Simulation summary

CoNi (C2/m) | r2SCAN | cobalt electric field gradient (Vzz): -2.01 ×10²¹ V/m² | EFG asymmetry parameter η at the Co site: 0.37 | magnitude of e²qQ/h at the Co site: 20.4 MHz | maximum cobalt nuclear quadrupole resonance (NQR) frequency: 4.31 MHz | nickel electric field gradient (Vzz): 0.62 ×10²¹ V/m² | EFG asymmetry parameter η at the Ni site: 0.86
Sc4C2Se (Cmcm) | r2SCAN | carbon electric field gradient (Vzz): 0.40 ×10²¹ V/m² | EFG asymmetry parameter η at the C site: 0.09 | selenium electric field gradient (Vzz): -8.12 ×10²¹ V/m² | EFG asymmetry parameter η at the Se site: 0.24